Simulation summary

At the DD-PBE0 on HSE06 geometries level, a Hg atom occupying a Si lattice site (Hg_{Si}) in low quartz (SiO2) (charge -1, spin 1/2, about C2 symmetry, nucleus: O with 1 Si at 1.59 Å and 1 Hg at 1.98 Å, 1.98 Å from the atom with the most spin, mean of 2 alike) shows an isotropic ¹⁷O HFCC of -19.5 MHz, a ¹⁷O anisotropic hfi parameter (A∥ − a)/2 of -23.3 MHz, a C_Q(¹⁷O) of -6.55 MHz and a net unpaired spin inside the atomic Voronoi polyhedron of 0.127 electrons. At the r²SCAN on HSE06 geometries level, N on O's site next to Sr on Hf's site in monoclinic HfO2 in P21/c (charge +2, spin 1/2, on the O site with 3 Hf at a mean 2.08 Å, about C1 symmetry, nucleus: Hf with 7 O at 2.03 to 2.36 Å, 3.24 Å from the atom with the most spin) shows a net unpaired spin inside the atomic Voronoi polyhedron of 0.011 electrons.